## the reaction CH3Cl* → CH3* + Cl* on Al/Sc-terminated Al3Sc(111)
rev-vdW-DF2 results
d(C–Cl) at the transition state for the bond being cleaved: 2.38 Å
TS imaginary mode frequency with a frozen slab (absolute value): 289 cm^-1
total net Bader charge of the adsorbed species in the TS geometry: -0.59 e
zero-point energy correction to the forward activation energy: -0.11 eV

## bond scission of adsorbed CH3Cl that gives CH3* and Cl* on rhodium (211)
rev-vdW-DF2 results
d(C–Cl) at the transition state for the bond being cleaved: 2.30 Å
TS imaginary mode frequency with a frozen slab (absolute value): 393 cm^-1
total net Bader charge of the adsorbed species in the TS geometry: -0.13 e
zero-point energy correction to the forward activation energy: -0.08 eV

## the reaction CH3Cl* → CH3* + Cl* on Si-terminated C54-TiSi2(111)
rev-vdW-DF2 results
d(C–Cl) at the transition state for the bond being cleaved: 2.50 Å
TS imaginary mode frequency with a frozen slab (absolute value): 307 cm^-1
total net Bader charge of the adsorbed species in the TS geometry: -0.50 e
zero-point energy correction to the forward activation energy: -0.10 eV

## elementary step CH3Cl* → CH3* + Cl* on the Al-terminated (110) surface of γ-TiAl
rev-vdW-DF2 results
remark: the program warned about an electronic state
d(C–Cl) at the transition state for the bond being cleaved: 2.38 Å
TS imaginary mode frequency with a frozen slab (absolute value): 356 cm^-1
total net Bader charge of the adsorbed species in the TS geometry: -0.57 e
zero-point energy correction to the forward activation energy: -0.08 eV

## elementary step CH3Cl* + * → CH3* + Cl* on CoSi2(111) with Si termination
rev-vdW-DF2 results
d(C–Cl) at the transition state for the bond being cleaved: 2.40 Å
TS imaginary mode frequency with a frozen slab (absolute value): 385 cm^-1
total net Bader charge of the adsorbed species in the TS geometry: -0.38 e
zero-point energy correction to the forward activation energy: -0.07 eV